Simulation summary

Calculations on Si substituting for B in calcite-type GaBO3 [R-3c] (1 in 8) with WC yield a theoretical largest eigenvalue gap in the neighborhood of the Fermi level of 3.327 eV and a theoretical HOMO-LUMO gap of 0.000 eV. Calculations on HgCr2S4 [I41/amd] with DFT (PBE) (remark: doubtful) yield an electronic DOS in a window of about ±0.4 eV centered on the Fermi energy of 0.070 states/eV per atom and a near-EF spin polarization of 36.39 %. With Stillinger-Weber (force field), we obtain for the (110) surface plane of zinc-blende CdTe (9.4 Å thin film) a surface energy per unit area of 0.55 J/m2. With DFT (PBEsol), we obtain for a neutral missing O atom (next to 3 Cd and 1 Zn) in ordered Cd0.5Zn0.5O [R3m, No. 160] (28-atom supercell, elemental reference states) a defect formation energy of 1.97 eV. Calculations on Cd substituting for Pd (site 1 of 3) in α-MgPd3 [I4/mmm] (16.7% Cd) with DFT (PBE) yield an electronic DOS in a window of about ±0.4 eV centered on the Fermi energy of 0.338 states/eV per atom. With HSE06 hybrid DFT, we obtain for the (010) surface plane of Nb2WVO8 (niobium tungsten vanadium oxide) [Cmm2, No. 35] (10.2 Å thin film) (remark: not the ground state; doubtful: this k-mesh is coarse for a metal) a WF of 4.27 eV. Calculations on In substituting for Al in MoAlSi (molybdenum aluminum silicide) [P3212, No. 153] (1-in-9 replacement) with MS2 (remark: doubtful: it includes the strain energy of another functional's geometry) yield a substitution energy E_sub of 1.60 eV. With r2SCAN meta-GGA, we obtain for intermetallic AgPb [Pm-3m, No. 221] an electronic DOS in a window of about ±0.2 eV centered on the Fermi energy of 0.347 states/eV per atom and a mean carrier speed at the Fermi energy of 11.39 10⁵ m/s. Calculations on Sc substituting for Hf in anatase HfO2 (1-in-10 replacement) with DFT (PBEsol) yield a theoretical largest eigenvalue gap in the neighborhood of the Fermi level of 4.427 eV and a theoretical HOMO-LUMO gap of 0.000 eV. Experimentally, undoped HfO2 (phase not stated) has a band gap of 5.8 eV (approximate value). Calculations on Bi substituting for Sn in ordered Si0.5Ge0.25Sn0.25 [P-6m2, No. 187] (1-in-8 replacement) with DFT (PBE) (remark: doubtful: it includes the strain energy of another functional's geometry) yield a substitution energy E_sub of 0.88 eV. Calculations on C5 Hf1 N3 Zr7 [Cm, No. 8] with DFT (PBE) (remark: doubtful: it includes the strain energy of another functional's geometry) yield an enthalpy of mixing ΔH_mix from the C2/m end members HfZr7N8 and HfZr7C8 of -49.53 meV atom⁻¹. With PET-MAD-S 1.6 (machine-learned potential), we obtain for Cu1 In1 S1 Se1 [P3m1, No. 156] a VRH shear modulus G of 18.87 GPa, a polycrystalline Young's modulus (Hill) of 51.41 GPa, a stiffness matrix element C11 of 91.50 GPa, a stiffness matrix element C12 of 51.99 GPa, a stiffness matrix element C13 of 39.32 GPa and a stiffness matrix element C33 of 116.7 GPa. Calculations on Zr substituting for Ti in rock-salt TiN (25% Zr-doped) with LAK yield an electronic DOS in a window of about ±0.4 eV centered on the Fermi energy of 0.409 states/eV per atom. Calculations on the (110) surface plane of B2 CoAl [Pm-3m, No. 221] (10.1 Å thin film) with DFT-LDA yield a WF of 5.10 eV. With DFT (PBEsol), we obtain for In substituting for Mo (site 2 of 2) in delta-MoN [P63mc, No. 186] (1-in-16 replacement) a substitution energy E_sub of 4.18 eV. Calculations on intermetallic TiW3 [C2/m, No. 12] with DFT-LDA (remark: doubtful: it includes the strain energy of another functional's geometry) yield a heat of formation of -0.07 eV per atom. With DFT (PBE), we obtain for the (001) surface plane of body-centered cubic Mo (15.8 Å thin film) a mean nearest-neighbour distance of 2.675 Å, a z_max − z_min of the slab's atomic positions of 13.91 Å and a min. internuclear distance of 2.624 Å. With HSE06@PBE, we obtain for the (11-20) surface of KYS2 [R-3m] (4.1 Å film) an EA of 1.96 eV. With DFT (PBE), we obtain for a sheet of Zr2VSe6 a WF of 5.51 eV. With PET-OMAD-S (machine-learned potential), we obtain for CdHgZn2S4 (cadmium mercury zinc sulfide) [P3m1, No. 156] a VRH shear modulus G of 22.68 GPa, a polycrystalline Young's modulus (Hill) of 60.99 GPa, a stiffness matrix element C11 of 92.03 GPa, a stiffness matrix element C12 of 50.40 GPa, a stiffness matrix element C13 of 46.12 GPa and a stiffness matrix element C33 of 122.7 GPa. With PET-OMAD-S (machine-learned potential), we obtain for Bi substituting for Pb in TaPbS2 [P63/mmc] (1 in 8) a substitution energy E_sub of 0.12 eV. Calculations on the (110) surface of LiCuO [I4/mmm] (18.1 Å film) with DFT (PBEsol) yield an E_vac − E_VBM of 3.95 eV. With HSE06@PBE, we obtain for Bi1 I2 Sb1 Se2 [Pmn21, No. 31] a theoretical largest eigenvalue gap in the neighborhood of the Fermi level of 2.006 eV and a theoretical HOMO-LUMO gap of 2.006 eV. Calculations on Sn3SiS8 [C2] with PET-OMAD-S (machine-learned potential) yield a shear sound speed (polycrystalline) of 1.571 km/s and a Debye characteristic temperature from elastic data of 174.8 K. Calculations on the (111) surface plane of L12 CdPt3 (6.9 Å thin film) with DFT (PBEsol) yield a surface energy per unit area of 1.51 J/m2. Calculations on Al4 As2 P1 Sb1 [Pm, No. 6] with HSE06@PBE yield a theoretical largest eigenvalue gap in the neighborhood of the Fermi level of 1.356 eV and a theoretical HOMO-LUMO gap of 1.356 eV. Calculations on Ga4YInAl4N10 [Pm] with r2SCAN meta-GGA (remark: doubtful: it includes the strain energy of another functional's geometry) yield a heat of formation of -0.73 eV per atom. Calculations on Au2 Hg1 Si1 Te4 [I-42m, No. 121] with PET-OMAD-S (machine-learned potential) yield a maximum zone-centre vibrational frequency of the computational cell of 321.7 cm^-1. Calculations on Pr2TiAlO6 [R-3] with r²SCAN+rVV10 (remark: doubtful: the cell isn't fully relaxed) yield a cell volume per atom of 11.2 A^3/atom. Calculations on the (11-20) surface plane of ordered In0.5Al0.5Sb [P3m1, No. 156] (4.5 Å thin film) with HSE06@PBE yield an EA of 3.50 eV. Calculations on the (11-20) surface plane of intermetallic MnCoPb [P63/mmc, No. 194] (9.0 Å thin film) with DFT (PBE) yield an electronic DOS in a window of about ±0.2 eV centered on the Fermi energy of 1.034 states/eV per atom, a near-EF spin polarization of -28.66 % and a highest spin magnetic moment among all atomic sites of 3.498 μB. Calculations on the (0001) surface plane of dhcp Al (7.1 Å thin film) with SCAN yield an electronic DOS in a window of about ±0.2 eV centered on the Fermi energy of 0.335 states/eV per atom.